{"formula": "Fe2Zn3GeS8", "sg": "P-421c, no. 114", "xc": "r2SCAN", "theoretical density [g cm⁻³]": 3.67, "energy above the convex hull of competing phases [meV/atom]": 41, "cohesive energy [eV/atom]": 3.61}
{"formula": "ZrAu2Pt2O5", "sg": "Pmn21, no. 31", "xc": "r2SCAN", "theoretical density [g cm⁻³]": 11.96, "energy above the convex hull of competing phases [meV/atom]": 146, "cohesive energy [eV/atom]": 5.08, "DOS at EF [per eV per atom]": 0.19}